Calculations on a (11-20)-cut slab of ScYRb$_{2}$S$_{4}$ (about 8 Å thick, with K for the outermost Rb) with GGA-PBEsol yield an average nearest-neighbor distance of 2.677 angstrom, a thickness t measured between outermost atomic centres of 6.399 angstrom and a substituent–host NN distance in the slab of 3.149 angstrom.